With rev-vdW-DF2, we obtain for the reaction Ir(EtCp)(cod)* → Ir(EtCp)* + cod* on Ir(111) precovered with 3.7 NH per nm² (1.61 nm² cell, cod: 1,5-cyclooctadiene) (remark: this method missed its lab check on clean surfaces' barriers; the layer has a lower arrangement that the search missed; the search may have missed a lower arrangement of the layer; only an estimate, as no saddle converged; DFT didn't follow the whole path) an activation barrier from the adsorbed reactant of 2.20 eV and an energy of the transition state relative to the gas-phase reactant of 1.07 eV.
With RPBE//rev-vdW-DF2, we obtain for the reaction Ru(hfac)2(CO)2* → Ru(hfac)2(CO)* + CO* on Ru(0001) precovered with 5.0 O per nm² (1.59 nm² cell, hfac: hexafluoroacetylacetonate) (remark: the reactant is unbound in this method, so this means little) an activation barrier from the adsorbed reactant of 0.18 eV.